Calculated properties

Crystal	Space group	Theory	net magnetization [Bohr magnetons per atom]
Tl2Si4O9	C2	r2SCAN+rVV10	0.0